Formula	System	Theory	Remark	Result
β-Si3N4(0001) with 6.0 NH2 and 6.0 NH per nm²	reaction N-H* + SiHMe(OEt)2 → N-SiHMe(OEt)* + EtOH (first ligand exchange), 1.50 nm² cell	HSE06-D3(BJ)//r2SCAN+rVV10	not checked against measurements	adsorption energy before reaction (negative if bound) -0.77 eV; reaction energy (from the separated reactants to the separated products) -0.08 eV; reaction energy (from the separated reactants to the separated products, at the best site found) -0.16 eV; reaction energy (from the separated reactants to the adsorbed products, before desorption) -0.23 eV; desorption energy of the gaseous product 0.15 eV
2×1-reconstructed Si(001) with all other surface sites terminated by Cl	reaction GeH3SiH3(g) → GeH2SiH3* + H* (dissociative adsorption) at the two atoms of one dimer (bare Si and bare Si), computational cell spanning 2.36 nm^2	r2SCAN+rVV10	not checked against measurements	adsorption energy before reaction (negative if bound) -0.79 eV; reaction energy (from the separated reactants to the product) -2.64 eV
monoclinic HfO2(-111) surface, hydroxylated to 2.3 terminal OH nm⁻² and 2.3 bridging OH nm⁻², with 2.3 H2O nm⁻²	reaction O-H* + InMe3 → O-InMe2* + CH4 (first ligand exchange), 1.31 nm² simulation cell	RPBE//r2SCAN+rVV10	not checked against measurements; other bonds change too	adsorption energy before reaction (negative if bound) 0.33 eV
−3.0% biaxially strained clean GaAs(110)	reaction PH3(g) → PH2* + H* (dissociative adsorption; PH2 goes to the Ga atom and H to the As atom) at two bonded surface atoms (bare Ga and bare As), 1.27 nm² simulation cell	RPBE//r2SCAN+rVV10	not checked against measurements	adsorption energy before reaction (negative if bound) -0.15 eV; reaction energy (from the separated reactants to the product) 0.15 eV
α-cristobalite SiO2(101) with 4.9 single silanols per nm²	reaction O-MoCl4* + H2O2 → O-MoCl3(OOH)* + HCl (co-reactant's ligand exchange; following O-H* + MoCl5 → O-MoCl4* + HCl; the grafted Mo is bonded to one O of the surface), 1.63 nm² cell	HSE06-D3(BJ)//r2SCAN+rVV10 with a CCSD(T) cluster correction	not checked against measurements	adsorption energy before reaction (negative if bound) -1.02 eV
Ge(111), with one H on each top Ge atom	etch step (*Ge)SiHCl2 + HF(g) → *GeH + SiHCl2F(g) (HF breaking the last Si-Ge back bond), 1.25 nm² cell	HSE06-D3(BJ)//r2SCAN+rVV10 with a ωB97M-V cluster correction	not checked against measurements	adsorption energy before reaction (negative if bound) -0.19 eV; reaction energy (from the separated reactants to the separated products) -0.87 eV; reaction energy (from the separated reactants to the adsorbed products, before desorption) -1.16 eV; desorption energy of the gaseous product 0.29 eV
clean β-Ga2O3(010) surface	etch step Cl2(g) → Cl (on 1 O) + Cl (on 2 Ga), with the surface's O-Ga formed (Cl2 breaking its Cl-Cl bond), lateral cell size: 1.37 nm²	rev-vdW-DF2//r2SCAN+rVV10	not checked against measurements; the surface is metastable, as it has a lower form	adsorption energy before reaction (negative if bound) -0.80 eV; reaction energy (from the separated reactants to the product) -1.41 eV
amorphous AlOF	ligand transfer F* + SiCl(CH3)3 → Cl* + SiF(CH3)3, which hands Cl to a top Al atom (originally bonded to 4 F and 2 O), 1.39 nm² cell	HSE06-D3(BJ)//r2SCAN+rVV10	not checked against measurements; one site of one small amorphous model; the starting site has a lower form	adsorption energy before reaction (negative if bound) -0.72 eV; reaction energy (from the separated reactants to the separated products) -0.11 eV; reaction energy (from the separated reactants to the adsorbed products, before desorption) -1.42 eV; desorption energy of the gaseous product 1.31 eV
fluorinated α-Al2O3(0001), with 15.3 F per nm²	ligand transfer F* + TiCl4 → Cl* + TiFCl3, which hands Cl to a top Al atom (originally bonded to 3 O and 3 F; already with 2 Cl in place of as many F), 1.37 nm² cell	ωB97M-V//r2SCAN+rVV10	not checked against measurements	adsorption energy before reaction (negative if bound) -0.40 eV